Simulation summary

CHGNet 0.3.0 (machine-learned potential) run on AgBiSeTe (R3m), -1.2% (11-20) biaxial strain finished: volume = 32.0 Å³ per atom
PET-OMat-S (machine-learned potential) run on AuCuSn2 (Pmma), under +4.5% shear between [100] and [001] finished: energy relative to the unstrained cell = 3.327 meV/atom, shear stress = 1.061 GPa
DFT-PBEsol run on ZrSi2O6 (C2) finished: lowest optical phonon at the zone centre (negative if imaginary) = 67.82 cm⁻¹, mean electronic relative permittivity = 2.732, long-wavelength refractive index (mean over directions) = 1.653
DFT-PBEsol run on NaNiO2 (P21/c), +1% (001) biaxial strain (remark: doubtful) finished: density of states within about 0.2 eV of the Fermi level = 0.204 states/eV per atom, spin polarisation near the Fermi level = 94.90 %
DFT (LDA) run on Se (Pm-3m) (remark: doubtful: it includes the strain energy of another functional's geometry) finished: energy relative to the P3221 structure = 36.80 meV/atom
DFT (LDA) run on KTlCl2 (P-3m1) finished: lowest optical phonon at the zone centre (negative if imaginary) = 50.83 cm⁻¹
HSE03 run on Cs2CuYBr6 (Fm-3m) finished: computed band gap = 3.76 eV
rev-vdW-DF2 run on PtPdTe4 (P2/m) finished: energy of formation = -0.35 eV per atom
DFT-PBEsol run on hcp Al (P63/mmc), +1% (0001) biaxial strain finished: lowest optical phonon at the zone centre (negative if imaginary) = 143.7 cm⁻¹
DFT-PBEsol run on Ta3Nb2Ru5 (P4/mmm) finished: lattice constant a = 3.025 Å, lattice constant c = 16.96 Å, density = 13.20 g/cm³, mean distance to the nearest neighbour = 2.700 Å, shortest distance from Ru to its first shell of neighbours = 2.666 Å, longest distance from Ru to its first shell of neighbours = 3.214 Å
DFT-PBE run on NbWO4 (Cmmm), uniaxial strain ∥ [001]: +1.5% finished: volume = 11.7 Å³ per atom
DFT-PBEsol run on Rb4PtPdC4 (P-3m1), same cell size and shape as Cs4PtPdC4 finished: mean distance to the nearest neighbour = 2.215 Å, mean distance from the Rb site to its 9 nearest neighbours = 3.503 Å